According to HSE06 on r2SCAN geometries, an O atom (bonded to 4 In; 3.23 Å from the defect) at an O vacancy (charge +2; the missing O was bonded to 3 In; nearest metals In at 2.5 Å, In at 2.9 Å, In at 3.2 Å, In at 3.6 Å and In at 3.8 Å) in am-In2O3 (remark: such values missed their lab check; a learned potential made the glass; includes a lasting rearrangement of the glass) has a ¹⁷O QCC (C_Q) of -3.14 MHz.
At the HSE06-D3(BJ)//r2SCAN+rVV10 level, the etch step (*O)3SiF + H2O(g) → (*O)2SiF(OH) + *OH (H2O breaking the Si-O back bond) on α-cristobalite SiO2(101) with 4.9 F per nm² (1.63 nm² cell) shows a theoretical thin-slab energy gap before the reaction step, taking surface states into account of 8.23 eV, a pre-reaction highest occupied energy level of the slab with respect to vacuum of -10.3 eV, a slab LUMO energy vs. vacuum before the reaction step of -2.07 eV, a theoretical E_gap (thin slab, incl. surface states, TS) of 8.00 eV and a theoretical electronic gap of the thin slab model with surface-bound products, counting surface states of 8.14 eV.